Computed values

Calculations on gaseous Ga(OEt)2 (name: diethoxogallium) with binary-encounter-Bethe (BEB) theory on Hartree-Fock orbitals with an ωB97M-V threshold (remark: not checked against measurements) yield a maximum of the total ionization cross section σ_ion(E) for electron collisions of 16.3 Å² and an electron energy E_max at peak ionization cross section of 83 eV.
Calculations on gaseous HfI (name: hafnium monoiodide) with binary-encounter-Bethe (BEB) theory on Hartree-Fock orbitals with an ωB97M-V threshold (remark: not checked against measurements; its ionization threshold is unsure; Hartree-Fock's electronic state may differ from DFT's) yield a maximum of the total ionization cross section σ_ion(E) for electron collisions of 11.4 Å² and an electron energy E_max at peak ionization cross section of 48 eV.
With binary-encounter-Bethe (BEB) theory on Hartree-Fock orbitals with an ωB97M-V threshold, we obtain for gaseous SiF2(NEtMe) (name: (ethylmethylamido)difluorosilicon) (remark: not checked against measurements) a maximum of the total ionization cross section σ_ion(E) for electron collisions of 13.8 Å² and an electron energy E_max at peak ionization cross section of 86 eV.
With binary-encounter-Bethe (BEB) theory on Hartree-Fock orbitals with an ωB97M-V threshold, we obtain for gaseous BCl(NEt2) (name: chloro(diethylamido)boron) (remark: not checked against measurements) a maximum of the total ionization cross section σ_ion(E) for electron collisions of 17.3 Å² and an electron energy E_max at peak ionization cross section of 75 eV.
Calculations on gaseous Ir(thd) (name: (2,2,6,6-tetramethyl-3,5-heptanedionato)iridium) with binary-encounter-Bethe (BEB) theory on Hartree-Fock orbitals with an ωB97M-V threshold (remark: not checked against measurements; Hartree-Fock's electronic state may differ from DFT's) yield a maximum of the total ionization cross section σ_ion(E) for electron collisions of 36.3 Å² and an electron energy E_max at peak ionization cross section of 77 eV.
Calculations on gaseous LaBr2 (name: lanthanum dibromide) with binary-encounter-Bethe (BEB) theory on Hartree-Fock orbitals with an ωB97M-V threshold (remark: not checked against measurements; Hartree-Fock's electronic state may differ from DFT's) yield a maximum of the total ionization cross section σ_ion(E) for electron collisions of 14.5 Å² and an electron energy E_max at peak ionization cross section of 56 eV.
Calculations on gaseous MgBr (name: magnesium monobromide) with binary-encounter-Bethe (BEB) theory on Hartree-Fock orbitals with an ωB97M-V threshold (remark: not checked against measurements) yield a maximum of the total ionization cross section σ_ion(E) for electron collisions of 7.92 Å² and an electron energy E_max at peak ionization cross section of 48 eV.
Calculations on gaseous TiF2(OH)2 (name: difluorodihydroxotitanium) with binary-encounter-Bethe (BEB) theory on Hartree-Fock orbitals with an ωB97M-V threshold (remark: not checked against measurements; Hartree-Fock's electronic state may differ from DFT's) yield a maximum of the total ionization cross section σ_ion(E) for electron collisions of 8.18 Å² and an electron energy E_max at peak ionization cross section of 109 eV.
Calculations on gaseous Ga(OMe)3 (name: trimethoxogallium) with binary-encounter-Bethe (BEB) theory on Hartree-Fock orbitals with an ωB97M-V threshold (remark: not checked against measurements) yield a maximum of the total ionization cross section σ_ion(E) for electron collisions of 15.5 Å² and an electron energy E_max at peak ionization cross section of 88 eV.
With binary-encounter-Bethe (BEB) theory on Hartree-Fock orbitals with an ωB97M-V threshold, we obtain for gaseous SnMe2(NH2) (name: amidodimethyltin) (remark: not checked against measurements) a maximum of the total ionization cross section σ_ion(E) for electron collisions of 12.8 Å² and an electron energy E_max at peak ionization cross section of 67 eV.
Calculations on gaseous TaClBr4 (name: tetrabromochlorotantalum) with binary-encounter-Bethe (BEB) theory on Hartree-Fock orbitals with an ωB97M-V threshold (remark: not checked against measurements; Hartree-Fock's electronic state may differ from DFT's) yield a maximum of the total ionization cross section σ_ion(E) for electron collisions of 21.7 Å² and an electron energy E_max at peak ionization cross section of 66 eV.
With binary-encounter-Bethe (BEB) theory on Hartree-Fock orbitals with an ωB97M-V threshold, we obtain for gaseous InClBr2 (name: dibromochloroindium) (remark: not checked against measurements) a maximum of the total ionization cross section σ_ion(E) for electron collisions of 13.9 Å² and an electron energy E_max at peak ionization cross section of 68 eV.
With binary-encounter-Bethe (BEB) theory on Hartree-Fock orbitals with an ωB97M-V threshold, we obtain for gaseous CCl (name: chloromethylidyne radical) a maximum of the total ionization cross section σ_ion(E) for electron collisions of 4.89 Å².
Calculations on gaseous SnMe2(tBu) (name: (tert-butyl)dimethyltin) with binary-encounter-Bethe (BEB) theory on Hartree-Fock orbitals with an ωB97M-V threshold (remark: not checked against measurements) yield a maximum of the total ionization cross section σ_ion(E) for electron collisions of 21.0 Å² and an electron energy E_max at peak ionization cross section of 68 eV.
Calculations on gaseous GeH2(AsH3) (name: (arsine)dihydridogermanium) with binary-encounter-Bethe (BEB) theory on Hartree-Fock orbitals with an ωB97M-V threshold (remark: not checked against measurements) yield a maximum of the total ionization cross section σ_ion(E) for electron collisions of 10.2 Å² and an electron energy E_max at peak ionization cross section of 54 eV.
Calculations on gaseous Si(OMe)3(StBu) (name: (tert-butanethiolato)trimethoxysilane) with binary-encounter-Bethe (BEB) theory on Hartree-Fock orbitals with an ωB97M-V threshold (remark: not checked against measurements) yield a maximum of the total ionization cross section σ_ion(E) for electron collisions of 28.7 Å² and an electron energy E_max at peak ionization cross section of 78 eV.